DFT results

- reaction Ta((CH3)3CN)(N(CH3)2)(NH)* → Ta((CH3)3CN)(N(CH3)2)* + NH* on N-terminated ε-TaN(10-11): optB88-vdW//rev-vdW-DF2 (remark: this method puts whole depositions too far uphill) ΔE of reaction with adsorbates at infinite separation 0.09 eV
- the reaction AlCl2I* → AlCl2* + I* on Al/Sc-terminated Al3Sc(111): rev-vdW-DF2 (remark: this method puts whole depositions too far uphill) ΔE of reaction with adsorbates at infinite separation -0.14 eV
- Si(100)(2×1)-H, one H atop each dimer atom, etch step H(g) → H (on its neighbour Si), with the surface's Si-Si parted (the first reaction of H• near the Si-Si back bond of (*Si)2(*SiH)SiH), 1.18 nm² slab cell: HSE06-D3(BJ)//r2SCAN+rVV10 with a ωB97M-V cluster correction (remark: not checked against measurements) E(product) − E(separated reactants) -0.96 eV
- amorphous Si3N4 network, reaction Si-N + HCl → Si-Cl + H-N of one molecule with one Si-N bond, one bond selected for low product energy, r = 1.66 Å, CN(attacked Si) = 4 N, CN(leaving N) = 3 Si, angles to the bond at the leaving atom 113° and 121°: rev-vdW-DF2 on r2SCAN+rVV10 geometries (remark: the same calculation in r2SCAN+rVV10 missed its lab check on reaction energies; a learned potential made the glass; other bonds change too; the molecule splits at another bond first; the attacked bond doesn't fully break) energy of reaction from the separated gas molecule and glass, negative when energetically favored -0.08 eV
- surface reaction AlF(ads) → Al(ads) + F(ads) on Al/Ni-terminated NiAl(110): r2SCAN+rVV10//rev-vdW-DF2 (remark: this method puts whole depositions too far uphill) ΔE of reaction with adsorbates at infinite separation 1.54 eV
- RhSi(011) surface process H2O* + Cl* → HCl* + OH* (terminating layer Si, MnP-type crystal, axis order b < a < c): RPBE//rev-vdW-DF2 (remark: not checked against measurements) ΔE of reaction with adsorbates at infinite separation 0.42 eV
- amorphous Al2O3 surface bearing 7.2 OH groups per nm², reaction BuNH2* → BuNH2 at a full inhibitor layer of butylamine (bound by BuNH2 + OH* → C4H10N* + H2O; 3.6 per nm²), in-plane cell area 1.11 nm²: HSE06-D3(BJ)//r2SCAN+rVV10 (remark: r2SCAN+rVV10 missed its lab check on layers' densities and losses; one patch of a glass that a learned potential made; the gaseous product is hardly bound there; the slab has a lower form) reaction energy excluding product desorption 1.00 eV
- cleavage of chain-like *C6 into 2 *CCC on the Si-terminated (10-12) facet of TaSi2, chain-C6: a chain of bare carbon atoms: r2SCAN+rVV10//rev-vdW-DF2 (remark: not checked against measurements; the surface itself rearranges) ΔE of reaction with adsorbates at infinite separation -0.43 eV
- reaction Mo(N(CH3)2)4* → Mo(N(CH3)2)3* + N(CH3)2* on Si-terminated tetragonal MoSi2(112) precovered with 15.7 Si per nm², slab cell with a surface area of 1.65 nm²: optB88-vdW//rev-vdW-DF2 (remark: this method puts whole depositions too far uphill; the surface itself rearranges; the layer rearranges into a lower form than its reference; an adsorbed state may be short-lived; the search may have missed a lower arrangement of the layer; the layer is metastable) ΔE of reaction with adsorbates at infinite separation -1.62 eV
- SiHCl* dissociation to SiH* + Cl* over Si-terminated TiSi(210) (lattice constants b < c < a): rev-vdW-DF2 (remark: not checked against measurements) ΔE of reaction with adsorbates at infinite separation 0.00 eV
- surface reaction RhCl(CO)_ads → RhCl_ads + CO_ads at the Al/Rh-terminated (110) surface of RhAl: rev-vdW-DF2 (remark: this method puts whole depositions too far uphill) ΔE of reaction with adsorbates at infinite separation 0.57 eV
- CH2OH(a) → HCHO(a) + H(a) on the W(110) facet: rev-vdW-DF2 (remark: not checked against measurements) ΔE of reaction with adsorbates at infinite separation -1.27 eV
- POF3(a) → PF3(a) + O(a) on the Rh(211) facet: r2SCAN+rVV10//rev-vdW-DF2 (remark: not checked against measurements; the slab's lower magnetic state isn't used) ΔE of reaction with adsorbates at infinite separation -0.47 eV
- the reaction Ir(CH3NC(CH3)NCH2)* → Ir* + CH3NC(CH3)NCH2* on Al/Ir-terminated IrAl(110): optB88-vdW//rev-vdW-DF2 (remark: this method puts whole depositions too far uphill) ΔE of reaction with adsorbates at infinite separation -0.03 eV
- the reaction CH2CCHCCH* → CH2CCH* + CHC* on Mo(111): r2SCAN+rVV10//rev-vdW-DF2 (remark: not checked against measurements) ΔE of reaction with adsorbates at infinite separation -1.06 eV
- elementary step CH3CHCH2* → CH3CHCH* + H* on β-Mo2N(001) (Mo/N termination): RPBE//rev-vdW-DF2 (remark: not checked against measurements) ΔE of reaction with adsorbates at infinite separation -0.03 eV